Simulation summary

crystal & symmetry & case & theory & remark & result \\
\hline
gas-phase dissociative ionization e⁻ + VCpF → VF⁺ + Cp + 2 e⁻ & - & - & B2GP-PLYP-D3(BJ)//ωB97X-D3(BJ) & not checked against measurements & thermochemical threshold energy at 0 K 11.96 eV \\
Si vacancy with added H near the interface of SiO2 on 4H-SiC(11-20) & - & 2.3 Å on the 4H-SiC side of interface 1 & HSE06 & one site in one model; the defect moves or rebonds away from this site; its rebonding leaves an atom further out short of a bond; the passivant doesn't stay bonded at the defect; its depth differs with its charge; not checked against measurements & binding energy (positive if bound) relative to a free H atom (charge +2 before and after) 2.89 eV; binding energy (positive if bound) relative to a free H atom (charge +1 before and after) 3.44 eV; binding energy (positive if bound) relative to a free H atom (Fermi level at the VBM of 4H-SiC) 2.89 eV; binding energy (positive if bound) relative to a free H atom (Fermi level at mid-gap of 4H-SiC) 3.44 eV \\
gaseous SrO & - & name: strontium monoxide & binary-encounter-Bethe (BEB) theory on G0W0 levels//ωB97X-D3(BJ) & not checked against measurements & electron energy at the peak of the ionization cross section 50 eV \\
As$_2$Se$_3$ & C2/m & calcium substituting for arsenic (Ca$_\text{As}$), Wyckoff letter i, multiplicity 4, bonded to 6 Se, mean bond length 2.68 Å & r²SCAN+rVV10 & - & Bader charge of the Ca atom (defect charge -1) 1.43 e \\
O-covered Mo(110) (0.50 ML, threefold sites, 2×1) & - & F atom (bonded to C, and to Mo of the surface) of intact adsorbed CF2, coverage = 0.89/nm2 & r²SCAN ΔSCF on r²SCAN+rVV10 geometries & its lab check passed, but had no case like this & core-level F 1s binding energy (from the Fermi level, calibrated to one measured line) 685.41 eV \\
interstitial H atom near the interface of a Si$_2$N$_2$O layer on Si(001) & - & site in a-Si$_2$N$_2$O at 0.1 Å from interface no. 2, bound to 1 N in the +1 state and to 1 Si in the -1 state & HSE06 & one site in one model & net spin moment (charge state 0) 1 μB; length of the H atom's shortest bond, to Si (charge state 0) 1.468 Å; intrinsic atomic orbital (IAO) charge of the H atom (charge state 0) -0.14 e; largest Hirshfeld spin of one atom, on Si (charge state 0) 0.37 μB \\
amorphous oxide with a metal composition of In:Ga:Zn = 3:2:1 & - & Zn atom (bonded to 5 O at 1.90 to 2.18 Å), quenched, defect-free, sample ID 8 & r²SCAN with semicore states & such values missed their lab check; a learned potential made the glass & quadrupole coupling C_Q of ⁶⁷Zn 8.6 MHz \\
Ir$_3$Li & Imm2 & orientation-averaged, single crystal, diffuse surface scattering (p = 0) & r²SCAN with spin–orbit coupling + a Boltzmann size-effect model & not checked against measurements; its bulk resistivity comes from a calculation that missed its lab check & square-wire resistivity at 295 K (5 nm wide) 40.3 μΩ cm; square-wire resistivity at 295 K (10 nm wide) 30.2 μΩ cm; square-wire resistivity at 295 K (20 nm wide) 25.2 μΩ cm; square-wire resistivity at 295 K (50 nm wide) 22.4 μΩ cm \\